r2SCAN predicts that the (131) surface of ScMgAl (Cmmm) has a work function φ of 3.67 eV.